## Co2AgAl (space group P3m1), +1% uniaxial strain along [1-100]
r2SCAN results
magnetization M: 0.9 μB per atom

## Cr2MoMn (space group R-3m)
AM05 results
remark: doubtful
magnetization M: 0.1 μB per atom